First-principles data

r2SCAN+rVV10 gives K2Ba8O8(O2) in P1 a computed minimum direct band gap of 1.35 eV.

HSE06 gives orthorhombic ordered Mg$_{0.2}$Hg$_{0.8}$Te in No. 36 a computed minimum direct band gap of 0.62 eV and a computed SOC-corrected band gap of 0.34 eV.

When HgS (P3221) is measured, the band gap is 2.1 eV (red HgS). HSE06 gives cinnabar (HgS) in No. 154 a computed minimum direct band gap of 2.26 eV.

r2SCAN predicts that trigonal Al$_2$MgC$_2$ in No. 156 has a computed minimum direct band gap of 1.98 eV.